the intermediate in the aqueous cleavage of the Si-O bond of Si(OH)3-OSiH3 (a cluster model of SiO2) by H3PO4, no further explicit waters, etchant at 1 mol/L, associative path; at this point: adduct | B3LYP-D4/C-PCM | Si-O bond distance (bond to the leaving group): 2.014 Å
second transition state for Si–O bond cleavage in Si(OH)2F-OSiH3 (SiO2 cluster model) by H3PO4 in aqueous solution, 6 further explicit waters, etchant at 1 mol/L, associative path; at this point: H transfer | B3LYP-D4/C-PCM | Si-O bond distance (bond to the leaving group): 1.850 Å | imaginary frequency magnitude: 675 cm⁻¹
third transition state in the aqueous cleavage of the Si-O bond of Si(OSiH3)2(O⁻)-OSiH3 (a cluster model of SiO2 in an alkali) by HF with H3O⁺, 3 further explicit waters, etchant at 1 mol/L, its parts already together, associative path; at this point: Si-O breaks | B3LYP-D4/C-PCM | Si-O bond distance (bond to the leaving group): 2.287 Å | imaginary frequency magnitude: 121 cm⁻¹
transition state in the aqueous cleavage of the Si-O bond of Si(CH2Cl)(CH3)2-OSiH3 (a cluster model of a silylated oxide or low-k film) by acid hydrolysis with H3O⁺, 3 further explicit waters, etchant at 1 mol/L, direct path with no adduct; at this point: Si-O forms, Si-O breaks and H transfer | B3LYP-D4/C-PCM | Si-O bond distance (bond to the leaving group): 1.798 Å | imaginary frequency magnitude: 100 cm⁻¹ | silicon–oxygen separation along the forming bond: 2.731 Å | attack angle relative to the bond to the leaving group: 175 °
second intermediate in the aqueous cleavage of the Si-O bond of Si(NH2)2(OH)-OSiH3 (a cluster model of silicon oxynitride) by H3PO4 with H3O⁺, 3 further explicit waters, etchant at 1 mol/L, its parts already together, associative path; at this point: adduct | B3LYP-D4/C-PCM | Si-O bond distance (bond to the leaving group): 1.633 Å
the reactant complex of the gas-phase ligand exchange SiH3OCH3 + BH3 → SiH4 + BH2OCH3, singlet | ωB97X-D3(BJ) | r(Si–O) of the scissile bond: 1.70 Å | Mayer bond index of the Si-O bond that the reaction cleaves: 0.89 | r(B–H) of the scissile bond: 1.22 Å | Mayer bond index of the B-H bond that the reaction cleaves: 0.91 | separation of the silicon and hydrogen atoms between which the reaction forms a bond: 2.54 Å | Mayer bond index of the Si-H bond that the reaction creates: 0.06
first TS on the Si–O cleavage pathway for water attack on the SiO2 model cluster Si(OH)2F-OSi(OH)3 in aqueous solution, 1 further explicit water, in pure water, associative path; at this point: Si-O forms | B3LYP-D4/C-PCM | Si-O bond distance (bond to the leaving group): 1.626 Å | imaginary frequency magnitude: 160 cm⁻¹ | silicon–oxygen separation along the forming bond: 2.310 Å | attack angle relative to the bond to the leaving group: 85 °
the intermediate in the aqueous cleavage of the Si-O bond of Si(CH3)(OH)2-OSiH3 (a cluster model of a low-k organosilicate) by acid hydrolysis with H3O⁺, 6 further explicit waters, etchant at 1 mol/L, associative path; at this point: adduct | B3LYP-D4/C-PCM | Si-O bond distance (bond to the leaving group): 1.956 Å
third transition state in the aqueous cleavage of the Si-O bond of SiF3-OZr(OH)3 (a cluster model of a silicate of Zr) by water, 3 further explicit waters, in pure water, associative path; at this point: Si-O forms | B3LYP-D4/C-PCM | Si-O bond distance (bond to the leaving group): 1.768 Å | imaginary frequency magnitude: 72 cm⁻¹ | silicon–oxygen separation along the forming bond: 3.084 Å | attack angle relative to the bond to the leaving group: 80 °
first transition state in the aqueous cleavage of the Si-O bond of SiF3-OGa(OH)2(H2O) (a cluster model of a silicate of Ga) by HF, 3 further explicit waters, etchant at 1 mol/L, associative path; at this point: Si-F forms | B3LYP-D4/C-PCM | Si-O bond distance (bond to the leaving group): 1.567 Å | imaginary frequency magnitude: 87 cm⁻¹ | silicon–fluorine separation along the forming bond: 2.506 Å | attack angle relative to the bond to the leaving group: 83 °
second transition state in the aqueous cleavage of the Si-O bond of Si(OH)3-OGe(OH)3 (a cluster model of SiGe's oxide) by OH⁻ with N(CH3)4⁺, 3 further explicit waters, etchant at 1 mol/L, its parts already together, associative path; at this point: Si-O breaks | B3LYP-D4/C-PCM | Si-O bond distance (bond to the leaving group): 2.243 Å | imaginary frequency magnitude: 157 cm⁻¹
the first transition state in the aqueous cleavage of the Si-O bond of SiF3-OTi(OH)3 (a cluster model of a silicate of Ti) by HF2⁻, 3 further explicit waters, etchant at 1 mol/L, associative path; at this point: Si-F forms and H transfer | B3LYP-D4/C-PCM | Si-O bond distance (bond to the leaving group): 1.573 Å | imaginary frequency magnitude: 136 cm⁻¹ | silicon–fluorine separation along the forming bond: 2.506 Å | attack angle relative to the bond to the leaving group: 81 °
first transition state in the aqueous cleavage of the Si-O bond of SiF-O at a corner of the cube Si8O12, whose other corners bear H (a cluster model of SiO2) by F⁻, 3 further explicit waters, etchant at 1 mol/L, associative path; at this point: Si-F forms | B3LYP-D4/C-PCM | Si-O bond distance (bond to the leaving group): 1.619 Å | imaginary frequency magnitude: 166 cm⁻¹ | silicon–fluorine separation along the forming bond: 2.302 Å | attack angle relative to the bond to the leaving group: 80 °
second intermediate of the Si(OSiH3)F2–OSiH3 cluster (modelling SiO2) during hydrolytic cleavage of its Si–O bond in water, 6 further explicit waters, in pure water, associative path; at this point: adduct | B3LYP-D4/C-PCM | Si-O bond distance (bond to the leaving group): 1.660 Å
transition state of the gas-phase reaction Hf(CH3O)3Cp + SiH(OSiH3)3 → HfH(CH3O)2Cp + Si(OCH3)(OSiH3)3, singlet path, step 1 of 2; second reactant: a molecular model of a hydride; surface modeled: silica | ωB97X-D3(BJ) | separation of the silicon and oxygen atoms between which the reaction forms a bond: 2.55 Å | Mayer bond index of the Si-O bond that the reaction creates: 0.13
the second transition state in the aqueous cleavage of the Si-O bond of Si(CH3)2(OH)-OSi(OH)3 (a cluster model of a low-k organosilicate) by OH⁻ with N(CH3)4⁺, 3 further explicit waters, etchant at 1 mol/L, its parts already together, associative path; at this point: Si-O breaks | B3LYP-D4/C-PCM | Si-O bond distance (bond to the leaving group): 2.382 Å | imaginary frequency magnitude: 114 cm⁻¹